Computed values

When PAs₃Te₆ in P2₁/m is calculated with DFT-PBEsol, the formation energy is 0.05 eV/atom.